First-principles data

We ran MACE-MPA-0+D3(BJ) (machine-learned potential) on W₃MoSe₆Te₂ in P3m1, trigonal (under biaxial strain of +1.5% in the (0001) plane, other dimensions fixed) and found that its energy relative to the unstrained cell is 5.350 meV/atom and its mean in-plane stress, positive in tension is 2.607 GPa.

We ran PET-MAD-S 1.6 (machine-learned potential) on alpha-MoSi2 in I4/mmm (+1.2% uniaxial strain along [001]) and found that its energy relative to the unstrained cell is 2.705 meV/atom and its uniaxial stress, positive in tension is 5.305 GPa.

When zirconium niobium ruthenium silicide (ZrNbRu₂Si₂) in Pm, monoclinic (+2% uniaxial strain parallel to [100]) is calculated with PET-MAD-S 1.6 (machine-learned potential), the energy relative to the unstrained cell is 4.557 meV/atom and the uniaxial stress, positive in tension is 4.784 GPa.

We ran rev-vdW-DF2 on InPO₃ in R3m, rhombohedral (-1.5% uniaxial strain parallel to [112̄0]) and found that its energy relative to the unstrained cell is 1.139 meV/atom and its uniaxial stress, positive in tension is -1.796 GPa.